According to r²SCAN, Cu3VTe3Se in R3m (remark: signs depend on the cell's orientation) has a d15 coefficient of 5.4 pC/N, a d22 coefficient of 2.0 pC/N, a d31 coefficient of 1.6 pC/N and a d33 coefficient of -4.6 pC/N.
According to r2SCAN+U, Cr2WF8 in P-1 has a maximum phonon wavenumber of 643 1/cm, a highest LO phonon frequency at Γ of 634 1/cm, an average phonon wavenumber of 272 1/cm, a Debye temperature θ_D from the average phonon frequency of 523 K, a largest gap in the phonon spectrum of 56 1/cm and a ZPE of 50.7 meV atom⁻¹.